At the HSE06 level, tetragonal AgEuTeF (space group P4/nmm, No. 129) (uniaxial [110] strain of -1.5%) shows a maximum atom-resolved spin moment of 6.721 μ_B.
According to BLYP, orthorhombic AlCd2NS2 (space group Cmc21, No. 36) has a calculated minimum direct band gap of 1.625 eV.
According to rev-vdW-DF2, monoclinic MoNb2Te6 (space group C2/m, No. 12) has an atomic volume of 26 A^3/atom.
At the TM level, tetragonal PtIrRh6 (space group P4/mmm, No. 123) (remark: doubtful: it includes the strain energy of another functional's geometry) shows a formation energy of 0.0 eV per atom.
According to PBEsol, orthorhombic Al3NiPt2Zr2Hf (space group Ima2, No. 46) has a formation energy of -0.9 eV per atom.
At the rVV10 level, orthorhombic Ni2Se (space group Cmcm, No. 63) (uniaxial [001] strain of +2%) shows a near-Fermi-level density of states (DOS, window half-width ≈ 0.2 eV) of 1.216 states/eV per atom, a strain energy Es of 1.656 meV atom⁻¹ and a σ_uniaxial (tensile > 0) of 1.668 GPa.
According to Stillinger-Weber (force field), rhombohedral Zn3Cd2SSe4 (space group R3m, No. 160) has an elastic stiffness coefficient c44 of 27.67 GPa, a ν_VRH of 0.283, a vL (polycrystal) of 4.503 km/s, a polycrystalline transverse sound velocity of 2.476 km/s and an elastic Debye temperature θD of 284.4 K.
At the HSE06 level, monoclinic SnIn7Pt4Rh2 (space group Pm, No. 6) shows an atomic volume of 21 A^3/atom.
At the OFR2 level, cubic RhAgCs2Cl6 (space group Fm-3m, No. 225) shows a direction-averaged hole mass mh (harmonic mean) of 2.990 m_e.
At the LDA level, cubic AlCuAgTi (space group F-43m, No. 216) (lattice fixed to that of ScAgCuAl) shows a calculated band gap of 0.0 eV.
At the r²SCAN level, orthorhombic VPSe (space group Immm, No. 71) (+2.25% isotropic strain within the (001) plane) shows an atomic volume of 16 A^3/atom.
According to LDA, cubic Cu7Zn (space group Fm-3m, No. 225) has a calculated band gap of 0.0 eV.
According to r²SCAN, tetragonal Sn2Sc2Ba2O (space group I4/mmm, No. 139) (lattice fixed to that of Ba2Y2Sn2O) has a 589 nm reflectivity of 38.69 %, a real part of the complex refractive index at 589 nm of 3.212, an optical constant k at λ = 589 nm of 1.793, a real part of the complex refractive index at 193 nm of 0.934 and an optical constant k at λ = 193 nm of 1.578.
At the HSE06+D3 level, monoclinic niobium oxide diiodide (space group C2/m, No. 12) shows a calculated minimum direct band gap of 1.606 eV.
At the LDA level, cubic CuCo4Ta (space group F-43m, No. 216) shows a near-Fermi-level density of states (DOS, window half-width ≈ 0.2 eV) of 1.363 states/eV per atom, a spin polarization P close to the Fermi level of -52.60 % and a maximum atom-resolved spin moment of 0.736 μ_B.
At the HSEsol level, tetragonal Fe2Sr3O4F2 (space group I4/mmm, No. 139) (remark: doubtful: the run may have ended in a false, metastable or unconverged electronic or spin state) shows a near-Fermi-level density of states (DOS, window half-width ≈ 0.4 eV) of 0.074 states/eV per atom and a spin polarization P close to the Fermi level of -99.63 %.